[ωB97M-V/SMD//B3LYP-D4] HF₂⁻-induced splitting of In(OH)₂(H₂O)-PH₂ (InP model cluster) at its In–P bond under aqueous conditions, explicit solvation by 3 further H2O, 1 mol dm⁻³ etchant, mechanism in which the metal first coordinates the new ligand (remark: this method missed its lab check; includes the metal's uptake of water; the metal may hold too few waters): relative Gibbs energy of the post-reaction complex (25 °C, separated reactants as zero) = -6.1 kJ mol⁻¹
[HSE06 on r²SCAN+rVV10 geometries] B3-type Ga₀.₇₅Sc₀.₂₅N with Al at 33.3% cation-site occupancy, fully relaxed, single Ga₂₀Al₁₆Sc₁₂N₄₈ SQS (remark: not checked against measurements): total energy difference with respect to the wurtzite phase = 69.2 meV per formula unit
[RPBE//rev-vdW-DF2] MoO(NH₃)Cl* dissociation to MoO(NH₂)Cl* and H* on the Mo/N termination of β-Mo₂N(001): activation barrier relative to the adsorbed reactant = 1.37 eV
[harmonic transition-state theory on RPBE//rev-vdW-DF2] reaction Co(tmeda)* → Co* + tmeda* on Co/Si-terminated CoSi(100), tmeda: tetramethylethylenediamine (remark: DFT didn't follow the whole path): log10(k_f/s⁻¹) at 200 °C = -1.4, log10(k_f/s⁻¹) at 300 °C = 1.0, log10(k_f/s⁻¹) at 400 °C = 2.7, log₁₀(k_−1/s⁻¹), reverse step, per site with θ = 1 for each reacting adsorbate, T = 300 °C = 5.7
[r2SCAN meta-GGA] amorphous In-Ga-Zn oxide (In:Ga:Zn = 2:1:2), O atom (bonded to 2 In and 2 Zn; to 1 In and 2 Zn without the defect; 3.60 Å from the defect) at interstitial H (charge -1; as H on metal; nearest metals Zn at 1.6 Å, Zn at 1.7 Å, Ga at 2.8 Å, Zn at 3.3 Å and Ga at 3.3 Å) (remark: such values missed their lab check; a learned potential made the glass; usually not the lowest form at this charge; the sign means little, as η is near 1): ¹⁷O quadrupole coupling constant (C_Q) = 3.28 MHz, asymmetry parameter η of the electric field gradient tensor = 0.91
[HSE06 hybrid DFT] La on Hf's site in a stack of monoclinic HfO2(001) between Ti3AlC(001) electrodes, 5.3 Å from the electrode's outer plane at interface 1, in the monoclinic HfO2, at a site bonded to 7 O, 7.5×10¹³ per cm² (remark: one site in one model; run without spin): stable charge state for E_F at the electrode Fermi level = -1 e, ΔN_Bader of the electrode due to the defect (positive for electrons gained) = -0.20, length of the shortest bond formed by the La atom, with O = 2.23 Å, lanthanum Bader charge = 2.18 e
[B2GP-PLYP-D3(BJ)//ωB97X-D3(BJ)] dissociative electron attachment to gas-phase AsH₃ yielding AsH₂⁻ + H (remark: not checked against measurements): E_th (thermochemical, 0 K) = 1.90 eV
[r2SCAN meta-GGA] low-density a-InGaZnO₄ model with ρ = 5.24 g·cm⁻³, Ga atom (bonded to 4 O; 2.70 Å from the defect) at an O vacancy holding one H (charge -1; as H on metal; the missing O was bonded to 2 In and 1 Ga; nearest metals In at 1.6 Å, In at 2.0 Å, In at 2.9 Å, In at 3.5 Å and Ga at 3.5 Å) (remark: not checked against measurements; a learned potential made the glass; metals trap two of the electrons, and in HSE06 such forms are almost never as stable as charge +1; without the cell's charged background, about 0.2 eV higher per unit of positive charge; with the core hole its sign may differ): initial-state Ga 1s core-level binding energy shift relative to the Ga average in the defect-free film = -0.15 eV, change in the atom's initial-state Ga 1s binding energy on introducing the defect = -0.69 eV
[scalar-relativistic MP2] an isolated pair of neutral Zn and Sn atoms, lowest electronic state found, relative to the separate atoms (remark: not checked against measurements): interaction energy ΔE_int at 1.4 Å = 26.99 eV, interaction energy ΔE_int at 1.5 Å = 17.38 eV, interaction energy ΔE_int at 1.6 Å = 11.13 eV, interaction energy ΔE_int at 1.8 Å = 4.355 eV, interaction energy ΔE_int at 2 Å = 1.403 eV, interaction energy ΔE_int at 2.2 Å = 0.146 eV
[RPBE//rev-vdW-DF2] Hf₂Al (space group No. 140): formation energy = -0.27 eV atom⁻¹
[PBE0-D3(BJ) on r²SCAN+rVV10 geometries] hydrogenated amorphous carbon (a-C:H) with 36% H (modelled as C96H54), one NO molecule (remark: not checked against measurements; the glass is a bond-switching model; the search can miss sites where the gas takes an electron or reacts; in some cells a lower path may be missing, or the barrier is only a lower bound for its path, or the gas reacts beyond the saddle): overall permeation barrier along the optimal minimum-energy path (MEP) through the glass, referenced to the isolated gas species (5-cell median) = 1.38 eV, median diffusion activation energy E_D (5 cells, maximum along the most favourable pathway through the glass, measured from the most stable site) = 1.37 eV
[r2SCAN meta-GGA] zinc-blende indium(III) phosphide (space group No. 216), vacancy–H defect pair (Vac_P–Hᵢ), charge +2, atom: In with 1 H at 1.86 Å and 3 P at 2.56 Å, 1.9 Å from the defect: ground-state Bader charge of In = 0.84 e, defect-induced change in the Bader charge on indium = 0.02 e